DFT results

We ran TASK on r2SCAN geometries on AlP (F-43m) with Cd on 6.25% of the Al sites (1.5×10²¹ cm⁻³) (periodic array of neutral dopants, at the undoped r2SCAN lattice, no spin-orbit coupling) (remark: the same calculation in HSE06 missed its lab check; the mass is rough, as the band is strongly mixed) and found that its hole Drude effective mass is 0.696 m_0 and its bare plasma energy is 1.74 eV.
We ran ωB97M-V//ωB97X-D3(BJ) on gaseous Hf(CF3)(NMe2)3 (name: tris(dimethylamido)(trifluoromethyl)hafnium) (remark: not checked against measurements; the ion is at best metastable; a dipole-bound anion wouldn't show in this basis) and found that its adiabatic electron affinity (AEA) is -0.19 eV.